Calculated properties

1. FeCoPdNi (space group Pmmm, orthorhombic): DFT-PBEsol density 9.878 g/cc, mean nearest-neighbour (NN) spacing 2.524 Å, unit-cell parameter a 3.554 Å, b 3.586 Å, c 3.692 Å, ⟨dNN⟩ (Co site, 12-fold coordination) 2.553 Å
2. In5P3AsSb (space group R3m, rhombohedral): DFT-r2SCAN density 5.112 g/cc, mean nearest-neighbour (NN) spacing 2.597 Å, unit-cell parameter a 4.292 Å, c 52.77 Å, ⟨dNN⟩ (In site, 4-fold coordination) 2.634 Å
3. NbRu2Ti (space group Fm-3m, cubic): DFT-PBE density 9.299 g/cc, mean nearest-neighbour (NN) spacing 2.709 Å, unit-cell parameter a 6.257 Å, ⟨dNN⟩ (Ti site, 8-fold coordination) 2.709 Å
4. AuSrH3 (space group Pm-3m, cubic): DFT-PBEsol density 7.990 g/cc, mean nearest-neighbour (NN) spacing 2.117 Å, unit-cell parameter a 3.910 Å, ⟨dNN⟩ (Au site, 6-fold coordination) 1.955 Å